- NbAl3 (I4/mmm), Y migration by the vacancy mechanism, on Al's site, paired with a vacancy of Al: r²SCAN (remark: not checked against measurements) vacancy–solute binding energy, positive for attraction 0.36 eV
- cubic TaC (tantalum carbide) (No. 225), osmium diffusion via vacancies, substituting for Ta, as a complex with a vacant Ta site: RPBE on r2SCAN geometries (remark: not checked against measurements) vacancy–solute binding energy, positive for attraction 0.30 eV